Within DFT (PBEsol), Ba<sub>2</sub>CuS<sub>3</sub> (P-6) is found to have a mass density of 3.549 g/cm^3, an average nearest-neighbor distance ⟨d<sub>NN</sub>⟩ of 2.466 Å, an a-axis length of 7.095 Å, a lattice parameter c of 4.662 Å and a mean first-shell distance at the S site of 2.177 Å.